## thermal atomic layer deposition of CoSi from CoH(PF3)4, followed by SiHCl3 and then H2, on the mixed Co/Si-terminated CoSi(100) surface, doses: 10 Pa for 2 s then 100 Pa for 10 s then 100 Pa for 10 s, with 5 s purges
a mean-field microkinetic model on r2SCAN+rVV10//rev-vdW-DF2 (worse than guessing on published processes) results
remark: this model missed its lab check; growth from the precursor alone may be false; the slab's lower magnetic state isn't used; no growth of CoSi; that may be false, as this functional puts deposition too far uphill
net Co growth per cycle (200 °C): 0.00 atoms/nm²
net Si growth per cycle (200 °C): 0.00 atoms/nm²
net Co growth per cycle (300 °C): 0.00 atoms/nm²
net Si growth per cycle (300 °C): 0.00 atoms/nm²
net Co growth per cycle (400 °C): 0.0088 atoms/nm²
net Si growth per cycle (400 °C): 0.0089 atoms/nm²